DFT-PBEsol predicts that Ca3GaO (space group Pm-3m) has an atomic volume of 21.2 Å^3/atom.
SCAN+rVV10 gives Ga3SiCN3 (space group Pm) an atomic volume of 11.0 Å^3/atom.
DFT (r2SCAN) predicts that Cs3RbSr2Ca2As4 (space group Fmm2) has an atomic volume of 38.9 Å^3/atom.
hybrid DFT (HSE06) predicts that Cr2ZnB (space group P6_3/mmc) has an atomic volume of 11.2 Å^3/atom.